Simulation summary

## ScHfAg (Pnma), (010)-oriented surface, thickness t = 9.5 Å
r2SCAN+D3(BJ)-ATM results
electron work function: 3.35 eV

## ordered CaGa1.5Al0.5 (Cm), (010)-oriented surface, thickness t = 9.0 Å
HSEsol results
electron work function: 3.84 eV